First-principles data

| Formula | Case | Method | Remark | Result |
|---|---|---|---|---|
| dissociation step O$_{2}$(a) → 2 O(a) on Ru(0001) bearing an adlayer of 1.9 EtCp per square nanometre | 1.59 nm² cell | optB88-vdW//rev-vdW-DF2 | the same calculation in rev-vdW-DF2 missed its lab check on clean surfaces' barriers; no saddle, as the path falls straight to the products; the top lies below the separated reactants or products | energy of the proposed path's top above the separately adsorbed products 3.34 eV |
| AlH(CH$_{3}$)$_{2}$F(a) → Al(CH$_{3}$)$_{2}$F(a) + H(a) on Al-terminated RuAl(100) predosed to a coverage of 13.0 F atoms/nm² | 1.07 nm² cell | optB88-vdW//rev-vdW-DF2 | the same calculation in rev-vdW-DF2 missed its lab check on clean surfaces' barriers; the layer rearranges into a higher form than its reference, and a lower one may exist; an adsorbed state may be short-lived; the surface itself rearranges; no saddle, and the path may rise further | energy of the proposed path's top above the separately adsorbed products 0.14 eV |
| the reaction CuCl* → Cu* + Cl* on Al-terminated θ-CuAl2(001) precovered with 4.1 CH3 per nm² | 1.46 nm² cell | r2SCAN+rVV10//rev-vdW-DF2 | the same calculation in rev-vdW-DF2 missed its lab check on clean surfaces' barriers; the surface itself rearranges; an adsorbed atom has sunk below the surface; no saddle, as the path falls straight to the products | energy of the proposed path's top above the separately adsorbed products 0.80 eV |
| surface reaction O$_{3}$_ads → O$_{2}$_ads + O_ads on Rh(111) with 4.0 × 10¹⁴ cm⁻² of preadsorbed Cl | 1.01 nm² cell | optB88-vdW//rev-vdW-DF2 | the same calculation in rev-vdW-DF2 missed its lab check on clean surfaces' barriers; a stray imaginary mode, so a lower structure may lie near; no saddle was found on the path | energy of the proposed path's top above the separately adsorbed products 2.36 eV; energy of the proposed path's top relative to the gas-phase reactant -2.49 eV |
| decomposition of adsorbed SiH$_{2}$Cl$_{2}$ to adsorbed SiH$_{2}$Cl and adsorbed Cl on silicon-terminated C54 TiSi$_{2}$(111) with 17.6 preadsorbed titanium atoms per square nanometer | 1.36 nm² cell | rev-vdW-DF2 | this method missed its lab check on clean surfaces' barriers; the program warned about an electronic state; an adsorbed state may be short-lived; no saddle, as the path falls straight to the products; a reactant or product has no intact minimum; further bonds break past the saddle | energy of the proposed path's top above the separately adsorbed products 4.11 eV |
| reaction Mo((CH3)3CN)* → Mo* + (CH3)3CN* on Mo(110) precovered with 10.7 O per nm² | 1.12 nm² cell | RPBE//rev-vdW-DF2 | the layer has a lower arrangement that the search missed; the layer rearranges into a higher form than its reference, and a lower one may exist; no saddle, and the path may rise further | energy of the proposed path's top above the separately adsorbed products 1.03 eV |